Simulation summary

Formula & Symmetry & Functional & Shear elastic modulus [GPa] & Modulus of elasticity [GPa] \\
\hline
KBaAs & #216 & r²SCAN & 12 & 30 \\
MgIn$_{2}$Sb$_{2}$ & #166 & r²SCAN+rVV10 & 19 & 50 \\